Computed values

pristine Cu(111), reaction [C2H4S]H* + RuO4 → [C2H4S]ORuO2(OH)* at a full inhibitor layer of ethanethiol (bound by EtSH → C2H5S* + ½ H2; 6.1 per nm²), supercell area of 1.48 nm²; optB88-vdW//r2SCAN+rVV10 (remark: not checked against measurements); transition-state energy (relative to the separated reactants): 0.16 eV
PbTiO3(001) thin-film capacitor (polar tetragonal P4mm phase) with Co-terminated CoAl(001) electrodes at zero bias (short circuit), ferroelectric thickness 17 cation layers, PbO terminal planes, CsCl-structure CoAl contacts strained to match the film, ideally abrupt interfaces, one domain, first layer next to the electrode that P points away from; r2SCAN+rVV10 (remark: not checked against measurements); density of states at the Fermi level in cation plane 1: 0.17 per eV per cation; density of states at the Fermi level in cation plane 2: 0.061 per eV per cation; density of states at the Fermi level in cation plane 3: 0.0096 per eV per cation; density of states at the Fermi level in cation plane 4: 0.0027 per eV per cation; density of states at the Fermi level in cation plane 5: 0.00046 per eV per cation; density of states at the Fermi level in cation plane 6: 0.00014 per eV per cation
solid Al(iPr-amd)3, molecular crystal, space group R3, 1 formula unit per primitive cell, hypothetical packing copied from the In analogue, an ordered model of a disordered crystal; rev-vdW-DF2 (remark: this method missed its lab check on differences between like compounds); change in zero-point energy on sublimation: -3.4 kJ/mol
net ALD cycle MoBr4 (g) + 4/3 (CH3)2NNH2 (g) → Mo (s) + 4/3 CH3NCH2 (g) + 2/3 N2 (g) + 4 HBr (g); ωB97M-V with measured sublimation enthalpies (remark: this method missed its lab check); reaction enthalpy at 298 K: -0.13 eV
SiGe (F-43m) with N on 3.7% of the Ge sites (8.7×10²⁰ cm⁻³), ordered alloy, periodic array of neutral dopants, at the undoped r2SCAN lattice, site symmetry 3m, no spin-orbit coupling; DFT (r2SCAN) (remark: not checked against measurements; another form is close in energy, and other methods may prefer it); computed mean energy of the minority-spin impurity band in the gap (above the valence band edge): 0.59 eV; computed bottom of the minority-spin impurity band in the gap (above the valence band edge): 0.04 eV; computed top of the minority-spin impurity band in the gap (above the valence band edge): 0.91 eV; filling of the minority-spin impurity band in the gap: 1 %; share on N of the minority-spin impurity band in the gap: 12 %; share on N's neighbors of the minority-spin impurity band in the gap: 33 %
one Li atom on free-standing monolayer graphene with a V2 defect singly H-terminated at all 4 rim sites; rev-vdW-DF2 on r2SCAN+rVV10 geometries (remark: the same calculation in r2SCAN+rVV10 missed its lab check); binding energy (at its deepest site, against the free atom, positive if bound): 1.40 eV; energy relative to the free atom (at the transition state for passing through): -0.81 eV; energy relative to an adatom on the pristine sheet (at its deepest site): -0.09 eV; energy relative to an adatom on the pristine sheet (at the transition state for passing through): 0.50 eV
Pt/a-HfO2/Pt junction with (111)-oriented electrodes, mean line of the regular Hf atoms 3 to 5.5 Å from the metal in the amorphous HfO2 in a stack; PBEsol ΔSCF on r2SCAN geometries (remark: one small model of the interface; the stack has a lower, rebuilt form; the oxide's binding energies are probably too high); difference of the Hf 4f binding energy from that of gaseous HfF4 (the solid's counted from the Fermi level, and the gas's from the vacuum level): -9.24 eV
solution-phase reaction H2O2 + In(OH)2(OInF(OH)(H2O))(H2O) → InF(OH)(OOH)(H2O) + In(OH)3(H2O) (H2O solvent), in pure water, 1 M undissociated molecules, continuum solvation only; PBE0-D3(BJ)/SMD//B3LYP-D4 (remark: checked against only a few measurements); Gibbs energy of reaction at 25 °C: 52.4 kJ/mol